First-principles data

| Compound | Symmetry | System | Method | Remark | Result |
|---|---|---|---|---|---|
| m-HfO₂ | - | Ta on the Hf site next to Ba on the Hf site, net spin 0 μB at charge -1 and 1 μB at charge -2 | HSE06 | - | transition level above valence band (-1/-2) 5.00 eV; transition level below conduction band (-1/-2) 0.72 eV |
| (001)-oriented polar orthorhombic HfO₂ (space group Pca2_1) between short-circuited (110)-oriented molybdenum electrodes | - | 8 cation planes thick, bcc Mo strained to fit the film, abrupt single-domain model, polarization counted from cubic fluorite, with 1/2 N added for each outermost cation at its top interface, polarized toward the top interface | r2SCAN+rVV10 | not checked against measurements; includes any change in the interface's reconstruction | energy change from the stoichiometric interface (relative to N2 at 0 K, uncorrected) -2.20 eV per N added |
| W adatom on Rh(110) | - | - | PBEsol | the same calculation in r2SCAN+rVV10 missed its lab check on barriers; the adatom is metastable, as it's lower once it enters or rearranges the surface | hopping diffusion barrier in the second easiest direction 2.413 eV; barrier for exchange with a surface atom 0.453 eV |
| GaAlAs₂:C (P-4m2, 6.25% of As sites, [C] = 1.4×10²¹ cm⁻³) | - | ordered alloy, periodic array of neutral dopants, at the undoped r2SCAN lattice, no spin-orbit coupling | LAK on r2SCAN geometries | not checked against measurements | band velocity relative to the undoped band's (corrected for the array's band folding, at the Fermi surface) 0.97; spectral weight kept by the unfolded band (at the Fermi surface) 91 %; share of the band on C (at the Fermi surface) 2.1 %; share of the band on the replaced atom before doping (at the Fermi surface) 4.7 % |
| amorphous In-Zn-O with In:Zn = 1:2 | - | O atom (neighbours Zn at 1.94 Å (which has 5 O), Zn at 1.97 Å (4 O), Zn at 1.97 Å (5 O), Zn at 2.02 Å (4 O); 2.39 Å from the defect) at interstitial H (charge -1; as H on metal; nearest metals Zn at 1.7 Å, Zn at 1.7 Å, Zn at 2.6 Å, Zn at 2.7 Å and Zn at 2.9 Å) | LAK on r2SCAN geometries | such values missed their lab check; a learned potential made the glass; usually not the lowest form at this charge; includes a lasting rearrangement of the glass | quadrupole coupling C_Q of ¹⁷O 2.14 MHz; field-gradient asymmetry η 0.42 |
| elementary step CH₃C(CH)O* + * → CH₃CO* + CH* on Pt(111) | - | - | r2SCAN+rVV10//rev-vdW-DF2 | not checked against measurements | reaction energy (each species adsorbed separately) -0.71 eV |
| beta-Ga₂O₃ | - | Nb on the Ga site, octahedral Ga site, charge +1, 1 unpaired electron, no free-carrier scattering, 1e20 defects/cm³, averaged over directions | PBEsol (partly with r2SCAN force constants) + T-matrix and Boltzmann transport | the same calculation in r2SCAN missed its lab check on dopants that give free carriers; the defect's scattering is probably a little low; leaves out scattering by the defect's spin or reorientation; probably a little high, from the phonon mesh | reduction of the lattice thermal conductivity at 300 K 8.6 %; added thermal resistivity at 300 K 5.6 m K/kW |
| alpha-quartz SiO2 | P3221 | Bi on Si's site, charge 0, spin 1/2, about C1 symmetry, nucleus: O with 2 Si at 1.59 to 1.60 Å, 2.54 Å from the atom with the most spin | HSE06 | - | net p spin on the atom (in its PAW sphere) 0.011 electrons |
| W(110) slab, initially bare, with N surface coverage of 14.2 atoms per square nanometre | - | 0.85 nm² cell | r2SCAN+rVV10 | a rebuilt layer, which a real surface needn't reach; from a provisional projection | mean N-W ICOHP (added N bonded to 4 W, with at least one of those over 0.6 Å above it) -4.56 eV; mean N-W bond order ICOBI (added N bonded to 4 W, with at least one of those over 0.6 Å above it) 0.62 |
| single Cl-for-O substitution in an amorphous oxide with cation composition In:Ga:Zn = 1:1:4 | - | charge +1, as a chloride ion, with Cl bonded to Zn at 2.28 Å, Zn at 2.57 Å, In at 2.91 Å | r²SCAN | a learned potential made the glass | highest harmonic wavenumber of the defect's atoms, with the host held 274 cm-1; Bader charge of that Cl -0.68 e |
| ZnO | - | Bi on the Zn site, charge +2, spin 1/2, about C3v symmetry, nucleus: O with 4 Zn at 1.92 to 1.98 Å, 3.15 Å from the atom with the most spin, mean of 6 alike | PBEsol on HSE06 geometries | another electronic state than HSE06's; not a gapped ground state in this method | isotropic ¹⁷O hyperfine coupling a -2.84 MHz; axial ¹⁷O hyperfine coupling b (A∥ = a + 2b) -0.53 MHz; quadrupole coupling eQVzz/h of ¹⁷O -0.37 MHz; net spin on the atom (in its Voronoi cell) 0.008 electrons |
| amorphous In-Zn oxide (In:Zn = 1:3) | - | Zn atom (neighbours O at 1.94 and 1.99 Å; H at 1.59 and 1.74 Å; nearest metal Zn at 2.83 Å; 1.59 Å from the defect) at an O vacancy holding two H (charge 0; as two H on metals; the missing O was bonded to 4 Zn; nearest metals Zn at 1.7 Å, Zn at 2.0 Å, Zn at 2.5 Å, Zn at 3.1 Å and Zn at 3.4 Å) | LAK ΔSCF on r2SCAN geometries | not checked against measurements; a learned potential made the glass; includes a lasting rearrangement of the glass | core-level Zn 2p binding-energy shift (relative to its element's mean in the defect-free film) 0.11 eV |
| diamond (Fd-3m) with Al on 1.56% of the C sites (2.8×10²¹ cm⁻³) | - | periodic array of neutral dopants, at the undoped r2SCAN lattice, no spin-orbit coupling | LAK on r2SCAN geometries | not checked against measurements; its carriers are neither clearly free nor bound | shift on doping of the lowest level into which the conduction band edge splits (minority spin) 0.030 eV; spectral weight of the lowest level into which the conduction band edge splits (minority spin) 48 %; shift on doping of the second-lowest level into which the conduction band edge splits (minority spin) 0.132 eV; spectral weight of the second-lowest level into which the conduction band edge splits (minority spin) 44 % |
| amorphous In-Ga-Zn-O (In:Ga:Zn = 1:2:1) | - | O atom (bonded to 3 In and 1 Ga; to 3 In without the defect; 2.99 Å from the defect) at interstitial H (charge -1; as H on metal; nearest metals Zn at 1.6 Å, Ga at 1.8 Å, Ga at 2.6 Å, Ga at 3.2 Å and In at 3.2 Å) | r²SCAN | such values missed their lab check; a learned potential made the glass; usually not the lowest form at this charge; includes a lasting rearrangement of the glass | quadrupole coupling C_Q of ¹⁷O 1.85 MHz; field-gradient asymmetry η 0.78 |
| h-BN | - | H interstitial next to C on the N site, at the measured lattice, charge -1, spin 1/2, about C3v symmetry | PBEsol on HSE06 geometries | this charge is never the stable one | net spin on all the B atoms 0.67 electrons; net spin on all the C atoms 0.06 electrons; net spin on all the H atoms 0.17 electrons; net spin on all the N atoms 0.10 electrons |
| gaseous Si(NH2)4 | - | name: tetraaminosilane | binary-encounter-Bethe (BEB) theory on G0W0 levels//ωB97X-D3(BJ) | not checked against measurements | total electron-impact ionization cross section at 70 eV 14.5 Å²; total electron-impact ionization cross section at 100 eV 14.2 Å²; total electron-impact ionization cross section at 200 eV 11.3 Å²; total electron-impact ionization cross section at 500 eV 6.66 Å²; total electron-impact ionization cross section at 1000 eV 4.04 Å² |
| O at an interstitial site in amorphous In-Ga-Zn oxide (In:Ga:Zn = 4:1:1 at. ratio) | - | at a site where it rests at charge 0 as a peroxide ion, with O bonded to In at 2.15 Å, In at 2.37 Å, and O bonded to In at 2.15 Å, In at 2.28 Å, In at 2.38 Å | HSE06 | a learned potential made the glass; not checked against measurements, and a related check on crystals missed; a single hole may be bound too weakly; one site in one model; includes a lasting rearrangement of the glass | effective correlation energy U -0.55 eV |
| amorphous In-Ga-Zn-O (In:Ga:Zn = 3:1:1) | - | O atom (bonded to 3 In; 3.30 Å from the defect) at an O vacancy (charge +2; the missing O was bonded to 4 In; nearest metals In at 2.2 Å, In at 2.5 Å, In at 2.6 Å, In at 2.7 Å and In at 3.1 Å) | r²SCAN | such values missed their lab check; a learned potential made the glass | quadrupole coupling C_Q of ¹⁷O 5.21 MHz; field-gradient asymmetry η 0.39 |
| Ti-site-substituted SrTiO₃ in the perovskite structure (5 Zr per 8 f.u.) | - | one quasi-random cell, stress-free, space group P1, pseudocubic axes a ≤ b ≤ c | LDA | the same calculation in r2SCAN+rVV10 missed its lab check; the cell is polar, so this may be a frozen ferroelectric's response; omits the quantum motion that keeps real SrTiO3 non-polar | soft-mode share of the ionic permittivity along a 0.12 |
| reaction Co(acac)3* → Co(CH3C(O)CHC(CH2)O)(acac)2* + H* on Co/Si-terminated CoSi(100) precovered with 20.5 Co per nm² | - | 1.56 nm² cell, acac: acetylacetonate | RPBE//rev-vdW-DF2 | may include the slab's own magnetism; the reactant is unbound in this method, so this means little | activation barrier from the adsorbed reactant 0.13 eV |
| initially bare diamond(100), with symmetric dimers (2×1), after adsorbing 4.0 HF per nm² | - | reaction HF(g) → HF(surface, split or whole), 1.01 nm² cell | RPBE//r2SCAN+rVV10 | r2SCAN+rVV10 missed its lab check on metals; r2SCAN+rVV10's magnetism here may be an artefact | mean reaction energy (from zero up to this coverage) -2.73 eV; mean reaction energy (from 1.0 per nm² up to this coverage) -2.74 eV |
| 3C-SiC | F4̄3m, No. 216 | Ag on the Si site, net spin 2 μB at charge +1 and 3 μB at charge 0 | HISS + one-dimensional multiphonon theory with HSE06 coupling | such values missed their lab check badly, and real capture can be far faster | direct multiphonon capture cross-section at 300 K (hole capture at charge 0) 7e-16 cm² |
| hydroxylated monoclinic ZrO2(-111), with 2.3 terminal OH, 2.3 bridging OH and 2.3 H2O per nm² | - | reaction O-H* + TiCl4 → O-TiCl3* + HCl (first ligand exchange), 1.33 nm² cell | transition-state theory on r2SCAN+rVV10 | this method missed its lab check on barriers; a lower path may exist; other bonds change too | log10 of the rate constant of crossing the barrier in s⁻¹ (from the adsorbed state, 100 °C) 0.2; log10 of the rate constant of crossing the barrier in s⁻¹ (from the adsorbed state, 200 °C) 2.8; log10 of the rate constant of crossing the barrier in s⁻¹ (from the adsorbed state, 300 °C) 4.5; log10 of the rate constant of crossing the barrier in s⁻¹ (from the adsorbed state, 400 °C) 5.7 |
| centrosymmetric orthorhombic (Pbcn) Hf₀.₅Zr₀.₅O₂ with Sn dopants on 6.25% of the metal sites | - | clamped to the polar phase's (111) plane at +2% biaxial strain, in its own lowest orientation, one quasi-random Hf15Zr15Sn2O64 cell | r2SCAN+rVV10 | - | effective coordination number of O 2.9; mean bond length of O 2.095 Å |